Simulation summary

[rSCAN] CaMgBiH in P4/nmm, no. 129: calculated lowest direct bandgap = 1.156 eV
[PBEsol] Na2Mg2AsSb in P4mm, no. 99: calculated lowest direct bandgap = 0.723 eV
[HSE12s] RbScTe2 in P-3m1, no. 164: calculated lowest direct bandgap = 2.035 eV
[revTPSS] Zn4HgS5 in R3m, no. 160: calculated lowest direct bandgap = 1.008 eV
[rVV10] TeBr3 in Cm, at 1.5 GPa: calculated lowest direct bandgap = 1.860 eV
[SCAN] RbPbIrH6 in P3m1, no. 156: calculated lowest direct bandgap = 2.535 eV
[HSE06] LaYO2H2 in P-4m2, no. 115: calculated lowest direct bandgap = 4.786 eV
[HSE06] Mg2Te3O in P21, no. 4: calculated lowest direct bandgap = 1.987 eV